r²SCAN run on Ta3MoFe2 in P4/mmm, #123 finished: L* = 82, a* value = -2, b* (CIELAB color) = 3, C* (CIELAB color) = 4
r2SCAN+rVV10 run on SrPbGeS4 in P21/m, #11 finished: NN Ge–S separation = 2.19 Å, NN Pb–S separation = 2.94 Å, NN Sr–S separation = 2.95 Å
r²SCAN run on Nb15Mo in Cmmm, #65 finished: elastic constant C44 = 61.8 GPa, elastic constant C55 = 12.3 GPa, elastic constant C66 = 6.0 GPa
r²SCAN run on W3Mo in P2/m finished: elastic constant C46 = 15.8 GPa
r2SCAN+rVV10 run on C20H14F4I2N4O2 in P-1, #2 finished: NN C–I separation = 2.10 Å
HSE06 run on YCuSi in P4/nmm finished: calculated band-gap energy = 0.00 eV
r²SCAN run on SrMoO3(HAsO4)·H2O in C2/c, #15 finished: shear modulus of elasticity = 11.7 GPa, elastic modulus (E) = 32.3 GPa, Poisson ratio (ν) = 0.37, ρ = 3.79 g/cm^3, bulk modulus = 41.4 GPa, universal anisotropy = 13
r2SCAN+rVV10 run on GaICl in C2/m, #12 finished: formation enthalpy = -0.86 eV atom⁻¹
r²SCAN run on Li2BeGeS4 in I-4, #82 finished: in-plane (ab) hole effective mass = 1.0 m₀, mh* along c = 0.68 m₀
r²SCAN run on V5WMo4 in P4/mmm, #123 (remark: metallic, and in good metals electrons carry most of the heat) finished: K/G = 3.71, speed of sound (longitudinal) = 5.87 km s⁻¹, S-wave velocity VS = 2.61 km s⁻¹, average elastic wave velocity vm = 2.95 km s⁻¹, Debye temperature (ΘD) = 361 K, minimum phonon thermal conductivity = 1.0 W m-1 K-1
r²SCAN run on LaIrAl in Pnma finished: 3p-projected electron count per Al site in the occupied bands = 1.9, centroid of the occupied Al 3p PDOS (EF = 0) = -3.08 eV
r²SCAN run on LiAgS in Cmme, #67 finished: formation enthalpy = -0.83 eV atom⁻¹
r2SCAN shifted to the HSE06 gap run on GaTaO4 in I41md finished: threshold energy for direct absorption of 1 per micrometer = 4.92 eV, calculated absorption onset relative to the band gap = 0.88 eV, threshold energy for direct absorption of 10 per micrometer = 5.70 eV, absorption coefficient at 589 nm from direct transitions = 0.00 per μm, theoretical maximum power conversion efficiency of a 0.5 μm thick solar cell from direct absorption = 0.0 %
r2SCAN+U+rVV10 run on C8H16CoO12 in P-1, #2 finished: mh* (∥ a) = 0.99 m₀, hole effective mass along b* = 7.8 m₀
r²SCAN run on Zr5TaSi4 in P4/m, #83 finished: L* = 75, a* value = 1, b* (CIELAB color) = 4, C* (CIELAB color) = 4
r²SCAN run on La2Mg4NiAu in Amm2, #38 finished: mean atomic volume = 23.6 Å3/atom